DFT results

tetragonal Na2YRu4P4 [I4/mmm, No. 139] by r2SCAN => formation energy from the elements -0.87 eV per atom